WSSe (P-3m1, no. 164), isolated sheet, 3-layer stack
functional: PBE+D3(BJ)
remark: doubtful
ionization energy: 5.18 eV

ordered PbZr0.5Ti0.5O3 (Amm2, no. 38)
functional: MACE-MPA-0 (machine-learned potential)
formation energy: -2.52 eV/atom